According to DFT-PBEsol, NiPt5 in P4/mmm has a crystal density of 20.06 g/cc, an average nearest-neighbor distance ⟨dNN⟩ of 2.662 angstrom, an a-axis length of 2.746 angstrom, a lattice parameter c of 11.36 angstrom and an avg. NN distance at the Ni site (12 neighbors) of 2.635 angstrom.
According to DFT-PBEsol, CaMgAuSi2 in No. 119 (same cell size and shape as SrMgAuSi2) has a bulk modulus of 63 GPa.
According to DFT-PBEsol, W2IrRh3Al2 in Cmcm has a longitudinal sound speed in the polycrystalline material of 5.919 km/s, a transverse acoustic velocity vT in polycrystalline form of 3.391 km/s and a Debye temperature derived from elastic moduli of 467.3 K.
According to SCAN, La4GaSnGe4 in No. 83 (remark: doubtful: it includes the strain energy of another functional's geometry) has an E_f of -0.86 eV/atom.
According to TM, YCr2Si2 in No. 139 ((001) plane strained biaxially by +2%) has a magnetic moment of 0.00 Bohr magnetons per atom.
According to mBEEF, HfSTe in F-43m has an atomic volume of 28.3 Å³/atom.
According to DFT (LDA), HfZrSi2 in P4/mmm has a density of states within about 0.2 eV of the Fermi energy of 0.249 states/eV per atom and an average electron speed at the Fermi level of 3.811 10⁵ m/s.
According to rev-vdW-DF2, Sn3Br4I2 in No. 164 ((0001) plane strained biaxially by -1%) has an atomic volume of 36.1 Å³/atom.
At the RPA@r2SCAN level, LaAg3Al2 in No. 191 shows an E_f of -0.24 eV/atom.
According to DFT-PBEsol, YBa2Au3O6 in No. 123 has an E_f of -1.60 eV/atom.
At the optPBE-vdW level, Zn4SnSiO8 in P3m1 shows a calculated E_gap of 1.24 eV.
According to DFT-PBEsol, WAu5 in No. 189 ((0001) plane strained biaxially by -1.2%) has a density of states within about 0.2 eV of the Fermi energy of 0.609 states/eV per atom, an E_strain of 5.658 meV/atom and an avg. in-plane stress (+ = tension) of -4.370 GPa.
At the DFT-PBEsol level, SrBiSbB2O7 in No. 146 shows an E_f of -2.15 eV/atom.
According to TM, TiMoCo3Al3 in No. 115 (remark: doubtful: it includes the strain energy of another functional's geometry) has an E_f of -0.26 eV/atom.
At the DFT-r2SCAN level, Li2O8IBr in No. 119 shows a crystal density of 3.596 g/cc, an average nearest-neighbor distance ⟨dNN⟩ of 1.753 angstrom, an a-axis length of 6.065 angstrom, a lattice parameter c of 8.753 angstrom and an average distance from the Li site to the atoms in its nearest-neighbour shell of 2.809 angstrom.
According to DFT-HSE06, Ge3Sb2Se3Te3 in No. 160 has a calculated E_gap of 0.00 eV.
At the DFT-PBEsol level, Mn2HfMoO8 in No. 65 shows a softest optical mode frequency at q = 0 (negative if unstable) of 108.6 cm⁻¹.
According to MACE-MPA-0 (machine-learned potential), Zr2Mn in No. 139 has an elastic constant C44 of 27.67 GPa, a Poisson's ratio from the Hill-averaged bulk and shear moduli of 0.364, a longitudinal sound speed in the polycrystalline material of 4.352 km/s, a transverse acoustic velocity vT in polycrystalline form of 2.014 km/s and a Debye temperature derived from elastic moduli of 254.9 K.
According to DFT-PBEsol, Mn2Co5Pt in No. 99 ((110) plane strained biaxially by +2%) has a density of states within about 0.2 eV of the Fermi energy of 1.018 states/eV per atom, a spin polarization near the Fermi level of -26.21 %, a largest single-site spin moment (m_max) of 3.334 Bohr magnetons, an E_strain of 8.815 meV/atom and an avg. in-plane stress (+ = tension) of 6.031 GPa.
At the PET-OMat-S (machine-learned potential) level, La2Sc4As2S in No. 8 (-2.4% biaxial strain parallel to (001), zero out-of-plane strain) shows an E_strain of 12.07 meV/atom and an avg. in-plane stress (+ = tension) of -3.498 GPa.
According to WC, BaTeCl6 in No. 5 (remark: doubtful) has an atomic volume of 28.0 Å³/atom.
According to DFT-PBEsol, Co3AgCu4 in No. 25 has an atomic volume of 11.7 Å³/atom.
At the TPSS level, FeB (iron monoboride) in No. 63 (under uniaxial strain of +0.5% in the [010] direction) shows a calculated E_gap of 0.00 eV. When unstrained FeB (Pnma) is measured, the band gap is 0 eV (a metal, no gap).
According to DFT-PBEsol, Ni10HgAu in No. 12 (shear strain of +2.25% between the [010] and [100] directions) has a density of states within about 0.4 eV of the Fermi energy of 1.503 states/eV per atom, a spin polarization near the Fermi level of -56.07 %, a largest single-site spin moment (m_max) of 0.569 Bohr magnetons, an E_strain of 1.923 meV/atom and a shear stress of 2.423 GPa.